Crystal & Space group & System & Theory & Result \\
\hline
SiGeO4 & I41md & +2% uniaxial strain along [001] & PBEsol+D3(BJ) & strain energy 5.302 meV atom⁻¹; longitudinal stress in uniaxial tension (+) or compression (−) 9.894 GPa \\
α-tin(II) selenide & - & -2.4% biaxial strain parallel to (100), zero out-of-plane strain & DFT (LDA) & strain energy 10.31 meV atom⁻¹; average in-plane stress (σ$_{xx}$ + σ$_{yy}$)/2 (tensile > 0) -2.729 GPa \\
anti-Ruddlesden-Popper Ca$_4$P$_2$O & - & shear strain of +1.12% between the [001] and [110] directions & DFT-PBEsol & strain energy 0.343 meV atom⁻¹; shear stress 0.456 GPa \\
ordered AgTa$_{0.5}$Nb$_{0.5}$O$_3$ & R3, no. 146 & under biaxial strain of +3.6% in the (0001) plane & PET-MAD-S 1.6 (machine-learned potential) & strain energy 22.06 meV atom⁻¹; average in-plane stress (σ$_{xx}$ + σ$_{yy}$)/2 (tensile > 0) 7.565 GPa \\